With RPBE//rev-vdW-DF2, we obtain for adsorbed cyclo[CH(Si)CHCHCHCH] on the Si-terminated Mo3Si(110) surface (remark: the same calculation in rev-vdW-DF2 missed its lab check) a formation energy taking SiH4(g), CH4(g) and H2(g) as reference states of 6.38 eV.

Calculations on extra H atom at an interstitial site near the amorphous Al2O3/amorphous InGaZnO4 interface (d = 4.5 Å from interface 1 into a-InGaZnO4, bonding: 1 O (q = +1), 1 Ga (q = -1), E_F = VBM of a-InGaZnO4, reference: molecular H2) with HSE06 hybrid DFT (remark: one site in one model; not checked against measurements) yield an E_f (q = -1) of 3.18 eV.

With HSE06 hybrid DFT, we obtain for F on O's site in amorphous In-Ga-Zn oxide (In:Ga:Zn = 1:1:2) (at an O site originally bonded to Zn at 1.97 Å, Zn at 2.07 Å, In at 2.13 Å, In at 2.29 Å, Fermi level at the conduction band minimum, against ½F2 and ½O2) (remark: a learned potential made the glass; not checked against measurements; one site in one model) an E_f (q = +1) of -0.90 eV.

Calculations on a Si(CH3)(N(C(CH3)(NCH3))(CH3)) surface species on the Cu (111) facet with optB88-vdW//rev-vdW-DF2 (remark: the same calculation in rev-vdW-DF2 missed its lab check) yield an E_f (vs. CH4(g), NH3(g), SiH4(g), H2(g)) of 3.42 eV.

Calculations on AlO adsorbed on the Mo(321) surface with optB88-vdW//rev-vdW-DF2 (remark: the same calculation in rev-vdW-DF2 missed its lab check) yield a formation energy, ΔE_form, using solid Al, H2O gas and H2 gas as references of -3.37 eV.

With RPBE//rev-vdW-DF2, we obtain for CHC adsorbed on the Ru(0001) surface precovered with 3.9 × 10^14 O atoms/cm² (in-plane cell area 1.02 nm²) (remark: the same calculation in rev-vdW-DF2 missed its lab check on clean surfaces) a formation energy referenced to gas-phase CH4 and H2 of 3.25 eV and a change in adsorbate binding energy from the clean surface (positive = weakened, negative = strengthened) of 0.67 eV.

Calculations on interstitial F in amorphous InGaZnO4 of low density (4.75 g/cm³) (at a site where it rests at charge -1 as a fluoride ion, with F bonded to In at 2.09 Å, In at 2.26 Å, Fermi level at the conduction band minimum, against ½F2) with DD-PBE0 (remark: a learned potential made the glass; not checked against measurements; one site in one model) yield an E_f (q = -1) of -4.31 eV.

Calculations on Rh(cod) adsorbed on Rh(111) precovered with 4.0 N per nm² (1.01 nm² cell, cod: 1,5-cyclooctadiene) with r2SCAN+rVV10//rev-vdW-DF2 (remark: the same calculation in rev-vdW-DF2 missed its lab check on clean surfaces; the slab's lower magnetic state isn't used) yield a formation energy, ΔE_form, using solid Rh, CH4 gas and H2 gas as references of 7.20 eV and a change in adsorbate binding energy from the clean surface (positive = weakened, negative = strengthened) of -0.27 eV.

With optB88-vdW//rev-vdW-DF2, we obtain for the CH3C(CH3)NC adsorbate on the Ni/Si-terminated NiSi(111) facet (remark: the same calculation in rev-vdW-DF2 missed its lab check) a formation energy taking CH4(g), NH3(g) and H2(g) as reference states of 3.58 eV.

With r2SCAN+rVV10//rev-vdW-DF2, we obtain for cyclo[CH(SiH)CHCHCHCH] adsorbed on Sc/Si-terminated ScSi(010) (axes c < a < b) (remark: the same calculation in rev-vdW-DF2 missed its lab check; the program warned about an electronic state) a formation energy taking SiH4(g), CH4(g) and H2(g) as reference states of 5.23 eV.

Calculations on substitutional Cl on the O site in amorphous Ga-Zn-O (Ga:Zn = 1:1) (O site, originally CN = 4 with r(O–Ga) = 1.92, 1.96 Å and r(O–Zn) = 2.00, 2.21 Å, E_C − E_F = 0, w.r.t. ½Cl2 and ½O2) with HSE06 (relaxed in HSE06) (remark: a learned potential made the glass; not checked against measurements; one site in one model) yield an E_f (q = +1) of 1.95 eV.

With HSE06 hybrid DFT, we obtain for extra H atom at an interstitial site near the amorphous HfO2/amorphous InGa3Zn2O8 interface (d = 1.2 Å from interface 2 into a-InGa3Zn2O8, bonding: 1 O (q = +1), 2 Zn (q = -1), E_F = VBM of a-InGa3Zn2O8, reference: molecular H2) (remark: one site in one model; not converged with the cell's size; not checked against measurements) an E_f (q = -1) of 3.65 eV.

Calculations on CH3O on the Si-terminated PtSi(011) surface (axes b < a < c) with rev-vdW-DF2 (remark: this method missed its lab check) yield a formation energy taking CH4(g), H2O(g) and H2(g) as reference states of -0.47 eV.

With DD-PBE0, we obtain for O interstitial in amorphous In-Ga-Zn-O (In:Ga:Zn = 2:1:3) (at a site where it rests at charge 0 as a peroxide ion, with O bonded to Zn at 1.95 Å, Zn at 2.13 Å, In at 2.24 Å, and O bonded to Zn at 2.02 Å, Ga at 2.16 Å, Zn at 2.47 Å, Fermi level at the conduction band minimum, against ½O2) (remark: a learned potential made the glass; not checked against measurements, and a related check on crystals missed; one site in one model) an E_f (q = 0) of 0.81 eV.

Calculations on Zr(cyclo[CCHCHCHCH])Cp adsorbed on Si-terminated ZrSi2(021) (axes c < a < b) with optB88-vdW//rev-vdW-DF2 (remark: the same calculation in rev-vdW-DF2 missed its lab check) yield a formation energy, ΔE_form, using solid Zr, CH4 gas and H2 gas as references of 7.27 eV.

With RPBE//rev-vdW-DF2, we obtain for PF2 adsorbed on Ir(111) (remark: the same calculation in rev-vdW-DF2 missed its lab check) a formation energy taking HF(g), PH3(g) and H2(g) as reference states of -2.17 eV.